crystal, theory, remark, n-type barrier height [eV], p-type barrier height [eV]
TbHg(110)/HfS2(0001), r2SCAN+rVV10 with HSE06 band edges, this method failed a lab check: a barrier's change between two metals on one substrate; 4f levels left out, 0.22, 1.63